Simulation summary

| Crystal | Symmetry | Case | Functional | Result |
|---|---|---|---|---|
| Ru2PtGa4 | I4/mmm | - | PBEsol | density of states within about 0.4 eV of the Fermi level 0.415 states/eV per atom |
| cubic NbRuCo4 | #216 | Zr_Nb, substitution level 1/4 | HSE06 | density of states within about 0.4 eV of the Fermi level 0.500 states/eV per atom; spin polarisation near the Fermi level -41.49 %; net spin moment of the cell 35.69 μB; largest spin moment on one atom 2.159 μB |
| trigonal Ba2Ag6In(10-10) slab | #164 | 10.9 Å thick film | PBEsol | surface energy 0.57 J/m² |
| PtAg | Pmmn | - | LDA | computed band gap 0.00 eV |